Computed values

ordered Si0.5Ge0.125Sn0.375 in P3m1, under biaxial strain of +1.6% in the (0001) plane, other dimensions fixed by N12 → density of states within about 0.2 eV of the Fermi level 0.032 states/eV per atom, energy relative to the unstrained cell 6.118 meV/atom, mean in-plane stress, positive in tension 2.492 GPa
1T-titanium(IV) telluride, under uniaxial strain of -1% in the [11-20] direction by rVV10 → density of states within about 0.2 eV of the Fermi level 0.518 states/eV per atom, mean Fermi velocity 3.808 10⁵ m/s, energy relative to the unstrained cell 0.540 meV/atom, uniaxial stress, positive in tension -0.659 GPa
Ta2Ru2SiGe in Pm by AM05 → density of states within about 0.2 eV of the Fermi level 0.733 states/eV per atom
Ta3W2Ni intermetallic in Cmmm by PBEsol → density of states within about 0.2 eV of the Fermi level 0.887 states/eV per atom